columnar-ordered Sc-substituted wurtzite AlN (Sc on 41.7% of cation sites, filled columns parallel to the c axis), unstrained single-domain Al28Sc20N48 supercell | DFT (LDA) | elastic constant C11 301 GPa | elastic constant C12 168 GPa | elastic constant C13 144 GPa | elastic constant C33 151 GPa | elastic constant C44 108 GPa
ZnO (wurtzite), Na content 4.17% and B content 4.17% of cation sites, zero stress, one Zn44Na2B2O48 special quasirandom structure (SQS), single-domain | DFT (r2SCAN) (remark: not checked against measurements) | elastic constant C11 203 GPa | elastic constant C12 122 GPa | elastic constant C13 108 GPa | elastic constant C33 219 GPa | elastic constant C44 39 GPa
AlN (wurtzite), Mg content 37.5% and W content 12.5% of cation sites, zero stress, one Al24Mg18W6N48 special quasirandom structure (SQS), single-domain | hybrid DFT (HSE06) (remark: not checked against measurements) | elastic constant C11 266 GPa | elastic constant C12 118 GPa | elastic constant C13 96 GPa | elastic constant C33 153 GPa | elastic constant C44 85 GPa
wurtzite GaN with Zn on 8.33% of the cation sites and Ti on 8.33% of the cation sites, (0001) film at +2% biaxial strain, one quasi-random Ga40Zn4Ti4N48 cell, single domain | DFT (LDA) (remark: not checked against measurements) | elastic constant C11 310 GPa | elastic constant C12 114 GPa | elastic constant C13 101 GPa | elastic constant C33 319 GPa | elastic constant C44 89 GPa
Al0.67Sc0.33N (wurtzite), Mg content 4.17% and Hf content 4.17% of cation sites, zero stress, one Al28Sc16Hf2Mg2N48 special quasirandom structure (SQS), single-domain | hybrid DFT (HSE06) (remark: not checked against measurements) | elastic constant C11 300 GPa | elastic constant C12 148 GPa | elastic constant C13 134 GPa | elastic constant C33 186 GPa | elastic constant C44 102 GPa
wurtzite Al0.67Sc0.33N containing 16.7 at.% gallium relative to total cations, (0001) thin film under -1% biaxial strain, one quasirandom Al24Sc16Ga8N48 supercell, monodomain state | DFT (PBEsol) (remark: not checked against measurements) | elastic constant C11 297 GPa | elastic constant C12 152 GPa | elastic constant C13 131 GPa | elastic constant C33 224 GPa | elastic constant C44 83 GPa
wurtzite Al0.67Sc0.33N with La on 8.33% of the cation sites, (0001) film at +2% biaxial strain, one quasi-random Al28Sc16La4N48 cell, single domain | DFT (r2SCAN) (remark: not checked against measurements) | elastic constant C11 239 GPa | elastic constant C12 123 GPa | elastic constant C13 119 GPa | elastic constant C33 180 GPa | elastic constant C44 92 GPa
ZrO2:Ti (Pca2₁, Ti on 6.25% of cation sites), (111) thin film under +1% epitaxial strain, equal biaxial, one Zr30Ti2O64 SQS supercell, single-domain, Cartesian 1 along the longest lattice vector of the polar cell, 3 along +P with fluorite as the zero of polarization | DFT (PBEsol) (remark: not checked against measurements) | elastic constant C11 272 GPa | elastic constant C22 346 GPa | elastic constant C33 347 GPa | elastic constant C23 105 GPa | elastic constant C13 69 GPa | elastic constant C12 93 GPa
wurtzite GaN containing 8.33 at.% yttrium relative to total cations, (0001) thin film under -3% biaxial strain, one quasirandom Ga44Y4N48 supercell, monodomain state | r2SCAN+rVV10 (remark: not checked against measurements) | elastic constant C11 358 GPa | elastic constant C12 171 GPa | elastic constant C13 126 GPa | elastic constant C33 393 GPa | elastic constant C44 74 GPa
wurtzite GaN with 25% Sc on the cation sublattice, the Sc atoms filling neighboring basal planes in turn, unstrained single-domain Ga36Sc12N48 supercell | hybrid DFT (HSE06) (remark: not checked against measurements) | elastic constant C11 316 GPa | elastic constant C12 121 GPa | elastic constant C13 107 GPa | elastic constant C33 322 GPa | elastic constant C44 60 GPa
wurtzite GaN containing 8.33 at.% scandium relative to total cations, (0001) thin film under 0% biaxial strain, one quasirandom Ga44Sc4N48 supercell, monodomain state | r2SCAN+rVV10 (remark: not checked against measurements) | elastic constant C11 339 GPa | elastic constant C12 139 GPa | elastic constant C13 109 GPa | elastic constant C33 353 GPa | elastic constant C44 90 GPa
wurtzite ZnO containing 8.33 at.% calcium relative to total cations, (0001) thin film under +3% biaxial strain, one quasirandom Zn44Ca4O48 supercell, monodomain state | r2SCAN+rVV10 (remark: not checked against measurements) | elastic constant C11 191 GPa | elastic constant C12 117 GPa | elastic constant C13 102 GPa | elastic constant C33 139 GPa | elastic constant C44 44 GPa